Calculated properties

Compound & System & Theory & Remark & Result \\
\hline
aqueous-phase ligand exchange between [HfF$_{2}$(OH)$_{2}$(H$_{2}$O)$_{2}$] and HF yielding [HfF$_{3}$(OH)(H$_{2}$O)$_{2}$] + H$_{2}$O & - & PBE0-D3(BJ)/SMD//B3LYP-D4 with 12 explicit outer waters & not checked against measurements, and ωB97M-V/SMD's mean absolute error on binding constants is 1.8 log units & log10 of the equilibrium constant at 25 °C 9.3 \\
ligand exchange [Ti(OH)$_{4}$(H$_{2}$O)$_{2}$] + H$_{2}$NSO$_{3}$⁻ + H⁺ → [Ti(H$_{2}$NSO$_{3}$)(OH)$_{3}$(H$_{2}$O)$_{2}$] + H$_{2}$O in water & ligand, in any protonation state: sulfamate & PBE0-D3(BJ)/SMD//B3LYP-D4 with 12 explicit outer waters & not checked against measurements, and ωB97M-V/SMD's mean absolute error on binding constants is 1.8 log units & log10 of the equilibrium constant at 25 °C 6.9 \\
the aqueous equilibrium [NbO(O2)(OH)(H2O)3] + H2O2 ⇌ [Nb(O2)2(OH)(H2O)3] + H2O & ligand, in any protonation state: peroxide & r²SCAN-D4/SMD//B3LYP-D4 with no outer waters & not checked against measurements, and ωB97M-V/SMD's mean absolute error on binding constants is 8.1 log units & log10 of the equilibrium constant at 25 °C 5.1 \\
reaction of [TiOF$_{3}$(OH)]²⁻ with HF in water to give [TiOF$_{4}$]²⁻ and H$_{2}$O & - & r²SCAN-D4/SMD//B3LYP-D4 with 12 explicit outer waters & not checked against measurements, and ωB97M-V/SMD's mean absolute error on binding constants is 1.8 log units & log10 of the equilibrium constant at 25 °C 4.4 \\
the aqueous equilibrium [TaF4(OH)(H2O)] + HF ⇌ [TaF5(H2O)2] & - & r²SCAN-D4/SMD//B3LYP-D4 with no outer waters & not checked against measurements, and ωB97M-V/SMD's mean absolute error on binding constants is 8.1 log units & log10 of the equilibrium constant at 25 °C 2.1 \\
the aqueous equilibrium [Zr(OH)4(H2O)2] + H2PO2⁻ + H⁺ ⇌ [Zr(H2PO2)(OH)3(H2O)2] + H2O & ligand, in any protonation state: hypophosphite & ωB97M-V/SMD//B3LYP-D4 with 12 explicit outer waters plus a DLPNO-CCSD(T) correction found without them & not checked against measurements, and ωB97M-V/SMD's mean absolute error on binding constants is 1.8 log units & log10 of the equilibrium constant at 25 °C 11.6 \\
the aqueous equilibrium [Ti(OH)4(H2O)2] + Cl⁻ + H⁺ ⇌ [TiCl(OH)3(H2O)2] + H2O & - & ωB97M-V/SMD//B3LYP-D4 with 12 explicit outer waters plus a DLPNO-CCSD(T) correction found without them & not checked against measurements, and ωB97M-V/SMD's mean absolute error on binding constants is 1.8 log units & log10 of the equilibrium constant at 25 °C 4.4 \\
equilibrium in water between reactants [CrO$_{2}$F$_{2}$(OH)]⁻ + HF and products [CrO$_{2}$F$_{3}$]⁻ + H$_{2}$O & - & PBE0-D3(BJ)/SMD//B3LYP-D4 with no outer waters & not checked against measurements, and ωB97M-V/SMD's mean absolute error on binding constants is 8.1 log units & log10 of the equilibrium constant at 25 °C 5.0 \\
the aqueous equilibrium [Ti(OH)4(H2O)2] + C10H16N2O8 ⇌ [Ti(C10H12N2O8)(H2O)] + 5 H2O & ligand, in any protonation state: ethylenediaminetetraacetate & r²SCAN-D4/SMD//B3LYP-D4 with no outer waters & not checked against measurements, and ωB97M-V/SMD's mean absolute error on binding constants is 8.1 log units & log10 of the equilibrium constant at 25 °C 26.3 \\
reaction of [Sn(OH)$_{6}$]²⁻ with HF in water to give [SnF(OH)$_{5}$]²⁻ and H$_{2}$O & - & ωB97M-V/SMD//B3LYP-D4 with no outer waters & not checked against measurements, and ωB97M-V/SMD's mean absolute error on binding constants is 8.1 log units & log10 of the equilibrium constant at 25 °C 11.2; standard Gibbs energy of reaction at 25 °C -63.9 kJ/mol \\
reaction of [Sn(OH)$_{6}$]²⁻ with H$_{3}$PO$_{4}$ in water to give [Sn(HPO$_{4}$)(OH)$_{4}$(H$_{2}$O)]²⁻ and H$_{2}$O & ligand, in any protonation state: phosphate & PBE0-D3(BJ)/SMD//B3LYP-D4 with no outer waters & not checked against measurements, and ωB97M-V/SMD's mean absolute error on binding constants is 8.1 log units & log10 of the equilibrium constant at 25 °C 18.8 \\
equilibrium in water between reactants [SbF$_{4}$(OH)$_{2}$]⁻ + HF and products [SbF$_{5}$(OH)]⁻ + H$_{2}$O & - & ωB97M-V/SMD//B3LYP-D4 with 12 explicit outer waters & not checked against measurements, and ωB97M-V/SMD's mean absolute error on binding constants is 1.8 log units & log10 of the equilibrium constant at 25 °C -0.8; standard Gibbs energy of reaction at 25 °C 4.5 kJ/mol \\
equilibrium in water between reactants [AsO$_{2}$(OH)$_{2}$]⁻ + C$_{2}$H$_{4}$O$_{2}$ and products [AsO$_{2}$(C$_{2}$H$_{3}$O$_{2}$)(OH)]⁻ + H$_{2}$O & ligand, in any protonation state: acetate & LC-ωPBE-D3(BJ)/SMD//B3LYP-D4 with no outer waters & not checked against measurements, and ωB97M-V/SMD's mean absolute error on binding constants is 8.1 log units & log10 of the equilibrium constant at 25 °C -4.3 \\
the aqueous equilibrium [TaO(OH)3(H2O)2] + C2H5NO2 ⇌ [TaO(C2H4NO2)(OH)2(H2O)] + 2 H2O & ligand, in any protonation state: glycinate & ωB97M-V/SMD//B3LYP-D4 with 12 explicit outer waters plus a DLPNO-CCSD(T) correction found without them & not checked against measurements, and ωB97M-V/SMD's mean absolute error on binding constants is 1.8 log units & log10 of the equilibrium constant at 25 °C 3.6 \\
reaction [Hf(OH)$_{2}$(H$_{2}$O)$_{6}$]²⁺ + HF ⇌ [HfF(OH)(H$_{2}$O)$_{5}$]²⁺ + 2 H$_{2}$O in aqueous solution & - & r²SCAN-D4/SMD//B3LYP-D4 with 12 explicit outer waters & not checked against measurements, and ωB97M-V/SMD's mean absolute error on binding constants is 1.8 log units & log10 of the equilibrium constant at 25 °C 8.7 \\
complex formation in water (C$_{2}$H$_{6}$O$_{2}$ + [MoO$_{4}$]²⁻ → [MoO$_{3}$(C$_{2}$H$_{4}$O$_{2}$)(H$_{2}$O)]²⁻) & ligand, in any protonation state: ethylene glycol & r²SCAN-D4/SMD//B3LYP-D4 with 12 explicit outer waters & not checked against measurements, and ωB97M-V/SMD's mean absolute error on binding constants is 1.8 log units & log10 of the equilibrium constant at 25 °C -4.5 \\
equilibrium in water between reactants [MoO$_{3}$(OH)]⁻ + C$_{6}$H$_{6}$O and products [MoO$_{3}$(C$_{6}$H$_{5}$O)]⁻ + H$_{2}$O & ligand, in any protonation state: phenolate & ωB97M-V/SMD//B3LYP-D4 with no outer waters & not checked against measurements, and ωB97M-V/SMD's mean absolute error on binding constants is 8.1 log units & log10 of the equilibrium constant at 25 °C -2.4; standard Gibbs energy of reaction at 25 °C 13.6 kJ/mol \\
the aqueous equilibrium [MoO(O2)2(H2O)2] + H2O2 ⇌ [MoO(H2O2)(O2)2(H2O)] + H2O & ligand, in any protonation state: peroxide & PBE0-D3(BJ)/SMD//B3LYP-D4 with 12 explicit outer waters & not checked against measurements, and ωB97M-V/SMD's mean absolute error on binding constants is 1.8 log units & log10 of the equilibrium constant at 25 °C -1.9 \\
formation of [Ta(C$_{6}$H$_{6}$O$_{7}$)(OH)$_{3}$(H$_{2}$O)] from [TaO(OH)$_{3}$(H$_{2}$O)$_{2}$] and C$_{6}$H$_{8}$O$_{7}$ in aqueous solution with release of 2 H$_{2}$O & ligand, in any protonation state: citrate & ωB97M-V/SMD//B3LYP-D4 with no outer waters & not checked against measurements, and ωB97M-V/SMD's mean absolute error on binding constants is 8.1 log units & log10 of the equilibrium constant at 25 °C 12.5; standard Gibbs energy of reaction at 25 °C -71.4 kJ/mol \\
aqueous-phase ligand exchange between [Si(H$_{3}$SiO$_{4}$)(OH)$_{3}$] and H$_{4}$SiO$_{4}$ yielding [Si(H$_{3}$SiO$_{4}$)$_{2}$(OH)$_{2}$] + H$_{2}$O & ligand, in any protonation state: silicate & LC-ωPBE-D3(BJ)/SMD//B3LYP-D4 with no outer waters & not checked against measurements, and ωB97M-V/SMD's mean absolute error on binding constants is 8.1 log units & log10 of the equilibrium constant at 25 °C 1.4 \\
aqueous-phase ligand exchange between [TaO(OH)$_{3}$(H$_{2}$O)$_{2}$] and H$_{3}$PO$_{4}$ yielding [Ta(HPO$_{4}$)(OH)$_{3}$(H$_{2}$O)$_{2}$] + H$_{2}$O & ligand, in any protonation state: phosphate & ωB97M-V/SMD//B3LYP-D4 with 12 explicit outer waters plus a DLPNO-CCSD(T) correction found without them & not checked against measurements, and ωB97M-V/SMD's mean absolute error on binding constants is 1.8 log units & log10 of the equilibrium constant at 25 °C 1.7 \\
formation of [WO(C$_{6}$H$_{4}$O$_{2}$)(OH)$_{2}$(H$_{2}$O)] from [WO$_{2}$(OH)$_{2}$(H$_{2}$O)$_{2}$] and C$_{6}$H$_{6}$O$_{2}$ in aqueous solution with release of 2 H$_{2}$O & ligand, in any protonation state: catecholate & ωB97M-V/SMD//B3LYP-D4 with no outer waters & not checked against measurements, and ωB97M-V/SMD's mean absolute error on binding constants is 8.1 log units & log10 of the equilibrium constant at 25 °C 3.3; standard Gibbs energy of reaction at 25 °C -18.9 kJ/mol \\
aqueous-phase ligand exchange between [WO$_{2}$(OH)$_{2}$(H$_{2}$O)$_{2}$] and HF yielding [WO$_{2}$F(OH)(H$_{2}$O)$_{2}$] + H$_{2}$O & - & ωB97M-V/SMD//B3LYP-D4 with 12 explicit outer waters & not checked against measurements, and ωB97M-V/SMD's mean absolute error on binding constants is 1.8 log units & log10 of the equilibrium constant at 25 °C 3.1; standard Gibbs energy of reaction at 25 °C -17.9 kJ/mol \\
the aqueous equilibrium [TiO2Cl(OH)]²⁻ + Cl⁻ + H⁺ ⇌ [TiOCl2(OH)2]²⁻ & - & DLPNO-CCSD(T)/CBS//B3LYP-D4 plus ωB97M-V/SMD solvation with no outer waters and a literature proton hydration energy & not checked against measurements, and ωB97M-V/SMD's mean absolute error on binding constants is 8.1 log units & log10 of the equilibrium constant at 25 °C 19.0 \\